Calculated properties

ordered Mo0.25W0.75O3 [P4, tetragonal] was studied in DFT-PBEsol (remark: doubtful: the cell and its end members may not have kept one structure), where its mixing energy relative to WO3 and MoO3 in the P4/ncc structure equals 2.745 meV per atom.